Simulation summary

compound & space group & system & functional & remark & result \\
\hline
TiNiSb & F-43m & (110) surface, 12.5 Å film & vdW-DF-C09 & doubtful: it includes the strain energy of another functional's geometry & surface energy 1.47 J/m^2 \\
trigonal Li3PrSb2 & No. 164 & V_Li^{0} (12-fold site), cell size N_atoms = 36 & DFT (PBEsol) & - & DOS within ~0.4 eV of EF 1.041 states/eV per atom; spin polarization near the Fermi level 88.92 %; net spin magnetisation per cell 11.31 μB; maximum local spin moment 2.075 μB \\
orthorhombic Mg14AlSn & No. 38 & Ar_i^{0}, pure-element reservoirs, 32-atom supercell & r2SCAN meta-GGA & - & formation energy E_f 4.74 eV \\
LaBiO3 & Pnma & (100) surface, 9.7 Å film & r2SCAN meta-GGA & - & CBM depth below vacuum 2.78 eV \\
tetragonal RbCaCl3 & No. 140 & (100) slab, d_slab = 7.4 Å & r2SCAN meta-GGA & - & surface energy 0.28 J/m^2 \\
monoclinic Ga5Al7 & No. 12 & (100) slab, d_slab = 6.6 Å & vdW-DF-cx & - & calculated band-gap energy 0.00 eV \\
CrIr5 & P-62m & (10-10) surface, 8.1 Å film & r2SCAN meta-GGA & - & magnetic moment per atom 0.29 μB per atom \\
orthorhombic ordered Cd0.5Hg0.5Te & No. 62 & - & Stillinger-Weber (force field) & - & average volume per atom 42.4 Å^3/atom \\
orthorhombic BaTiO3 & No. 38 & Lu_Ba, with 25% lutetium & TM & doubtful: the moment doesn't fit the electron count, so bands are partly filled on this k-mesh & net spin magnetisation per cell 0.570 μB; maximum local spin moment 0.146 μB \\
orthorhombic BaPdZn2 & No. 63 & - & DFT (PBEsol) & - & average volume per atom 22.5 Å^3/atom \\
tetragonal Cs2NiH4 & No. 139 & - & MACE-MPA-0 (machine-learned potential) & - & bulk modulus K 18 GPa \\
Sc5Pd4Zn & P4/mmm & (110) surface, 4.6 Å film & optPBE-vdW & doubtful: it includes the strain energy of another functional's geometry & surface energy 1.28 J/m^2 \\